Calculations on AcAuBi$_2$ (I4/mmm, tetragonal) with r2SCAN+rVV10 yield a formation energy of -0.7 eV/atom.

Calculations on LuGaF$_6$ (P2$_1$/c, monoclinic) with r2SCAN yield a volume of 15 Å³/atom.

Calculations on LiH2PO2 (C2/m) with r2SCAN+D4, averaged at 300 K yield a mean hole mass of 4.79 mₑ.

With r2SCAN, we obtain for KGaF$_3$ (P$\bar{3}$1m, trigonal) a net magnetic moment of 0.0 μB/atom.

Calculations on ordered GaSb$_{0.5}$P$_{0.5}$ (I$\bar{4}$2d, tetragonal) with HSE06 yield a volume of 24 Å³/atom.

With r2SCAN, we obtain for BaPdP (P2$_1$3, cubic) a root-mean-square Fermi velocity of 2.73 10⁵ m/s.

With r2SCAN+rVV10, we obtain for RbNa$_2$Bi (Pmmn, orthorhombic) a density of 3.80 g/cm³ and a cohesive energy of 1.90 eV/atom.

With r2SCAN, for the best-conducting or the mean polarisation, we obtain for Li$_{19}$Nb$_3$Rh$_2$Te$_5$ (P4mm, tetragonal) (wavelength: 633, thickness: 10) (remark: above a zero of ε1 at 2.08 eV that is too damped to count) an energy of the lowest plasmon for the best-conducting or the mean polarisation of 12.33 eV.